According to HSE06 on r²SCAN geometries, a Zn atom (bonded to 4 O at 1.94 to 2.04 Å) in amorphous InGaZnO4 of low density (5.24 g/cm³) (defect-free, quenched sample 2) (remark: such values missed their lab check; a learned potential made the glass; the sign means little, as η is near 1) has a QCC C_Q for Zn-67 of -13.8 MHz.